Calculated properties

r2SCAN+rVV10 run on trigonal zirconium disulfide (0001) deposited on tetragonal Rb2CaH4(001) finished: work of interfacial separation = 0.27 J/m2, shortest nearest-neighbour distance across the interface = 3.47 angstrom, interface dipole potential = 1.28 eV